First-principles data

formula & space group & method & remark & enthalpy of mixing ΔH$_{mix}$ from the P4/mmm end members LaSnBi$_{2}$ and CeSnBi$_{2}$ [meV per atom] \\
\hline
Bi$_{6}$Sn$_{3}$CeLa$_{2}$ & C2/m & HSE06 & doubtful: it includes the strain energy of another functional's geometry & 1.886 \\
Bi$_{6}$Sn$_{3}$Ce$_{2}$La & C2/m & HSE06 & doubtful: it includes the strain energy of another functional's geometry & 4.103 \\